DFT results

Co1 Fe1 Ti1 V1 in F-43m, #216; rVV10; density of states N(E) averaged over approximately E_F ± 0.2 eV 0.951 states/eV per atom; ⟨v_F⟩ 2.314 10⁵ m/s; spin polarization near E_F 62.80 %; largest on-site spin moment 1.077 μB
Al1 Cd1 Cu3 Mg1 in P63mc, #186; HSE06; density of states N(E) averaged over approximately E_F ± 0.4 eV 0.161 states/eV per atom
Nb6 V7 in R-3m, #166; PBEsol; theoretical energy gap 0.0 eV
K1 La1 O6 Sn2 in I-42m, #121; r²SCAN+rVV10 (remark: doubtful); hole effective mass (harmonic mean over directions) 1.466 mₑ
pyrite-type SiN2; HSE06; electron effective mass 0.60 mₑ
Au5 Co2 Si1 in Pbam, #55; PBEsol+SOC; density of states N(E) averaged over approximately E_F ± 0.4 eV 0.758 states/eV per atom; largest on-site spin moment 0.984 μB; maximum absolute local orbital moment 0.050 μB
Ge4 Nb3 Ti3 in Amm2, #38, -2% biaxial strain in the (001) plane; PBEsol; V/N 16 Å³ per atom
C1 Ga1 Ta2 in R-3m, #166; SevenNet-0 (machine-learned potential); E_form -0.5 eV atom⁻¹
Zr2Ta5 in I4/mmm; r²SCAN; V/N 20 Å³ per atom
Ag1 Al1 Cu2 in P4/mmm, #123; MACE-MPA-0 (machine-learned potential); lowest optical-branch frequency at the BZ center (negative for an imaginary mode) 91.17 cm^-1
Ge1 Hf5 Sn2 Zr1 in Amm2, #38, -1.2% uniaxial strain along [010]; PBEsol; V/N 21 Å³ per atom
Pb1 Se1 Ti1 in P4/nmm, #129; PBEsol (remark: without LO-TO splitting); maximum zone-center phonon frequency (no LO-TO splitting) 262 cm^-1